BeTe (#136) by r2SCAN meta-GGA -> conduction-band effective mass parallel to the ab plane 0.41 m_e, electron effective mass me* along the c direction 0.49 m_e
Rb3Se2S (#189) by r2SCAN+rVV10 -> conduction-band effective mass parallel to the ab plane 2.1 m_e, electron effective mass me* along the c direction 0.16 m_e